Crystal, Symmetry, System, Theory, Remark, Result
Cu, Fm-3m, "randomly placed Ga atoms on Cu sites, 12.0 per 100 lattice sites", DFT (PBEsol), -, mass per unit volume 9.15 g/cm³; volume change relative to the perfect crystal with the same number of lattice sites (uncertainty at least 0.5 percentage points) 3.5 %
amorphous Ru50Nb50, -, melt-quenched, DFT (PBEsol), a learned potential made the glass, gravimetric density 10.1 g/cm³